Simulation summary

a free-standing (100) film of 3 cation layers cut from antipolar orthorhombic (Pbca) Hf0.5Zr0.5O2 (indexed on a 10.0 × 5.2 × 5.1 Å cell, Hf and Zr in alternate planes, bare) was studied in HSE06 on r2SCAN+rVV10 geometries (remark: this method missed its lab check; it may have no barrier to the lower form; only metastable; the k-mesh can miss a band edge), where its ionisation potential from the bulk valence band maximum at the higher-vacuum-level face equals 8.71 eV and its depth of the bulk valence band maximum below the lower of the two surface vacuum levels equals 8.48 eV. Within HSE06 on r2SCAN+rVV10 geometries, a free-standing (001) film of 6 cation layers cut from polar orthorhombic (Pca21) ZrO2 (polar axis c, with 1 × (NH2⁻ added on the positive face and H⁺ added on the negative face) per 27 Å² cell) (remark: not checked against measurements; sensitive to the arrangement of H; the k-mesh can miss a band edge) is found to have an IP of the P+ surface of 5.84 eV, an IP on the negative side of the polarization of 7.19 eV, an electron affinity of the positive polar surface of 1.20 eV, an electron affinity χ of the negatively poled surface of 2.54 eV and a calculated bandgap energy (counting any surface states) of 4.6 eV. an unsupported 5-cation-layer HfO<sub>2</sub> (101) slab cleaved from the tetragonal P42/nmc phase (indexing cell: 3.6 × 3.6 × 5.2 Å, supercell: 2×1, surfaces: bare) was studied in one-shot HSE06 on r2SCAN+rVV10 orbitals and geometries (remark: not checked against measurements; the k-mesh can miss a band edge), where its two-surface average ionization energy (IE) equals 7.91 eV, its EA (average of both surfaces) equals 1.91 eV and its calculated bandgap energy (counting any surface states) equals 6.0 eV.